Calculated properties

Crystal & Symmetry & Case & Functional & Remark & Result \\
\hline
dissociation of adsorbed AlCl3 into AlCl2* and Cl* on Al-terminated ZrAl3(110) (D0₂₃ structure) & - & - & harmonic transition-state theory on RPBE//rev-vdW-DF2 & - & 200 °C forward rate constant, log10(k/s⁻¹) 11.2; 300 °C forward rate constant, log10(k/s⁻¹) 11.5; 400 °C forward rate constant, log10(k/s⁻¹) 11.7; log₁₀(k_−1/s⁻¹), reverse step, per site with θ = 1 for each reacting adsorbate, T = 300 °C 10.3; log10 of the reaction probability per gas-surface collision at 300 °C 0.0 \\
(111) surface of germanium with one H atop every top-layer Ge atom & - & etch step (*Ge)SiF3 + F(g) → *Ge• + SiF4(g) (F• breaking the last Si-Ge back bond, from the Si side), 1.25 nm² cell & r2SCAN+rVV10 & its electronic state is in doubt & change in zero-point energy from the separated reactants to the separated products 0.06 eV \\
Ta in the core of the Σ13 (510)[001] STGB in FCC Cu & - & substituting for Cu, 1.02 solute atoms per nm² & PBEsol + Landauer transport & the same calculation in r2SCAN missed its lab check on pure metals' clean boundaries; may not be converged & change in specific resistance relative to the clean grain boundary 0.176 fΩ m²; RA 0.288 fΩ m²; average reflection probability R 24.6 %; conductance per area from the Landauer formula 0.8539 ×10¹⁵ S/m² \\
amorphous phase of In-Ga-Zn-O with 1:1:2 cation stoichiometry & - & Zn atom (bonded to 4 O; 1.72 Å from the defect) at an O vacancy (charge +2; the missing O was bonded to 1 Ga and 3 Zn; nearest metals Zn at 1.7 Å, Zn at 2.4 Å, Ga at 2.4 Å, Zn at 3.0 Å and Ga at 3.3 Å) & DFT-r2SCAN & such values missed their lab check; a learned potential made the glass; includes a lasting rearrangement of the glass & nuclear quadrupole coupling constant C_Q of ⁶⁷Zn -18.7 MHz; asymmetry parameter of the nuclear quadrupole interaction 0.80 \\
first transition state in the aqueous cleavage of the Si-N bond of Si(CH2SiH3)(OH)2-NHSiH3 (a cluster model of SiCN) by HF with HCl & - & 3 further explicit waters, etchant at 1 mol/L, its parts already together, associative path; at this point: Si-F forms & B3LYP-D4/C-PCM & - & Si-N bond distance (bond to the leaving group) 1.885 Å; imaginary frequency (absolute value) 180 cm⁻¹; interatomic distance r(Si-F) for the developing bond 2.409 Å; ∠(forming bond, bond to LG) 170 degrees \\
ordered Hf$_{0.5}$Zr$_{0.5}$O$_2$ & Cmmm & cerium-for-hafnium substitution ($\mathrm{Ce_{Hf}}$), with the pure elements as reservoirs & rev-vdW-DF2 with HSE06 band edges & not checked against measurements & defect formation energy E^f for a mid-gap Fermi level 0.96 eV; stable charge state q at midgap E$_F$ 0.00 e \\
amorphous Ga-Zn oxide (Ga:Zn = 1:5) & - & O atom (bonded to 4 Zn; 3.04 Å from the defect) at an O vacancy holding one H (charge -1; as H on metal; the missing O was bonded to 4 Zn; nearest metals Zn at 1.6 Å, Zn at 1.7 Å, Zn at 1.7 Å, Zn at 2.2 Å and Zn at 3.5 Å) & LAK on r2SCAN geometries & such values missed their lab check; a learned potential made the glass; metals trap two of the electrons, and in HSE06 such forms are almost never as stable as charge +1 & C_Q(¹⁷O) -1.83 MHz \\
NbN & Fm-3m & in hydrostatic tension & RPBE & in r2SCAN the structure is unstable, or nearly so, even before it's strained & hydrostatic stress σ$_h$ (tension positive) at 12% average linear strain 46.0 GPa; hydrostatic stress σ$_h$ (tension positive) at 14% average linear strain 47.0 GPa; hydrostatic stress σ$_h$ (tension positive) at 16% average linear strain 47.2 GPa; hydrostatic stress σ$_h$ (tension positive) at 18% average linear strain 46.6 GPa; hydrostatic stress σ$_h$ (tension positive) at 20% average linear strain 45.6 GPa \\
the reaction Si2H6* → 2 SiH3* on Ir(111) precovered with 2.5 Me-amd per nm² & - & 1.61 nm² cell, Me-amd: N,N'-dimethylacetamidinate & optB88-vdW//rev-vdW-DF2 & not checked against measurements; it may split as it lands; a bond is so stretched that an adsorbate may be little more than its pieces & reaction energy with each species adsorbed separately -3.30 eV \\
the gas-phase ligand exchange ScCp2Cl + Al(CH3)3 → Sc(CH3)Cp2 + Al(CH3)2Cl & - & - & ωB97X-D3(BJ) & - & newly formed Sc–C bond distance in product 1 2.22 Å; Mayer bond order (MBO) of the newly formed Sc–C bond in the first product 1.03; Hirshfeld charge of Sc in the first product 0.47 e; new Al–Cl bond length in the second product 2.11 Å; Mayer's bond order for the new aluminum-chlorine bond in the second-listed product 1.14; Hirshfeld (stockholder) charge on the second product's Al atom 0.58 e \\
dissociative ionization of gaseous HfCl$_4$(PH$_3$) by electron impact to give HfCl$_4$ + PH$_3$⁺ + 2 e⁻ & - & - & CCSD(T)//ωB97X-D3(BJ) & not checked against measurements & E$_{th}$ (thermochemical, 0 K) 10.21 eV \\
monoclinic HfO$_2$ ($\bar{1}$11) surface after fluorination (18.3 × 10¹⁴ F atoms/cm²) & - & intact adsorbed NMe3, coverage 0.76 per nm² & r2SCAN on r2SCAN+rVV10 geometries & the surface is metastable, as it has a lower form; a bond of the surface opens & adsorbate-induced vacuum level shift relative to the adsorbate-free surface -0.94 eV \\
alpha-quartz germanium dioxide & P3$_1$21 & aluminum-for-germanium substitution ($\mathrm{Al_{Ge}}$), charge 0, spin 1/2, about C1 symmetry, nucleus: O with 1 Ge at 1.82 Å and 1 Al at 1.87 Å, with the most spin & r2SCAN on HSE06 geometries & HSE06, which gave the structure, may spread the hole too far; in a test radical the isotropic part was over 25% off the all-electron value & ¹⁷O hyperfine coupling (A$_{xx}$ + A$_{yy}$ + A$_{zz}$)/3 -79.1 MHz; electron–nuclear dipolar coupling constant T for ¹⁷O (A∥ = A$_{iso}$ + 2T) -103 MHz \\
zinc telluride & - & phosphorus-for-tellurium substitution next to a tellurium vacancy ($\mathrm{P_{Te}}$–$\mathrm{V_{Te}}$), charge +1, Cs symmetry, local vibrational mode: the 3rd highest of 4, mainly a stretch of Zn-P & DFT-r2SCAN & - & harm. freq. 317 cm⁻¹; vibrational wavenumber in the harmonic approximation using a cell with 64 sites and a single k point 317 cm⁻¹ \\
atomic N adsorbed on GaAs(100)-(2×2), ending in As dimers with one H each & - & coverage 0.78 per nm², reacted: NH (with H from the surface, on As and Ga) & rev-vdW-DF2//r2SCAN+rVV10 & not checked against measurements; other products may be lower & reactive adsorption energy relative to the gas-phase molecule (negative = exothermic) -4.76 eV \\
hexagonal lanthanum oxide & - & aluminum-for-lanthanum substitution next to an aluminum-for-lanthanum substitution ($\mathrm{Al_{La}}$–$\mathrm{Al_{La}}$), charge 0, atom: Al with 4 O at 1.77 to 1.86 Å and 1 Al at 2.65 Å, part of the defect & r2SCAN ΔSCF & such values missed their lab check, which had only other elements & Al 2p BE shift referenced to the aluminum-on-lanthanum defect with charge 0 0.37 eV; initial-state term of ΔE$_B$(Al 2p) (reference: Al on the La site, defect charge 0) 0.32 eV; core-hole screening contribution to the Al 2p binding-energy shift with respect to substitutional Al_La with charge 0 0.05 eV \\